DFT results

Crystal, Case, Theory, Remark, ⁶⁹Ga isotropic hyperfine coupling constant [MHz], ⁶⁹Ga principal hyperfine coupling (smallest in magnitude) [MHz], ⁶⁹Ga hyperfine tensor eigenvalue of second-largest magnitude [MHz], Largest-magnitude ⁶⁹Ga A-tensor principal component [MHz]
amorphous Ga2O3, "Ga atom (neighbours O at 1.84, 1.89, 1.92 and 2.11 Å; H at 1.71 Å; nearest metal Ga at 2.90 Å; 1.71 Å from the defect) at an O vacancy holding one H (charge 0; as H on metal; the missing O was bonded to 4 Ga; nearest metals Ga at 1.6 Å, Ga at 2.0 Å, Ga at 2.2 Å, Ga at 2.2 Å and Ga at 3.3 Å)", LAK on r2SCAN geometries, not checked against measurements; a learned potential made the glass; it may ionize in a larger cell; the isotropic part lacks core polarization; this form is never the stable one in HSE06, 466, 446, 447, 505
amorphous Ga-Zn oxide (Ga:Zn = 5:1), "Ga atom (neighbours O at 1.87, 1.94, 2.02 and 2.04 Å; H at 1.68 Å; nearest metal Ga at 3.02 Å; 1.68 Å from the defect) at an O vacancy holding one H (charge 0; as H on metal; the missing O was bonded to 3 Ga; nearest metals Ga at 1.5 Å, Ga at 1.8 Å, Ga at 2.1 Å, Ga at 3.2 Å and Ga at 3.7 Å)", LAK on r2SCAN geometries, not checked against measurements; a learned potential made the glass; the isotropic part lacks core polarization; this form is never the stable one in HSE06, 389, 365, 367, 437
amorphous InGaZnO4 of low density (4.75 g/cm³), "Ga atom (neighbours O at 1.83, 1.86 and 1.91 Å; nearest metal Ga at 3.18 Å; 2.68 Å from the defect) with the most spin in its sphere at an O vacancy holding one H (charge 0; as H on metal; the missing O was bonded to 2 Ga and 1 Zn; nearest metals Zn at 1.7 Å, Ga at 1.7 Å, Ga at 2.7 Å, Ga at 3.6 Å and In at 3.8 Å)", r2SCAN, not checked against measurements; a learned potential made the glass; it may ionize in a larger cell; this method's Ga and In couplings were 30 to 70% too small in two measured radicals; the isotropic part lacks core polarization; this form is never the stable one in HSE06, 1878, 1826, 1827, 1981